IrO3 adsorbed on Ir(211) by rev-vdW-DF2 -> shortest bond from adsorbate Ir to surface Ir 2.76 Å, shortest bond from adsorbate O to surface Ir 1.89 Å, longest Ir-O bond length within the adsorbate 1.95 Å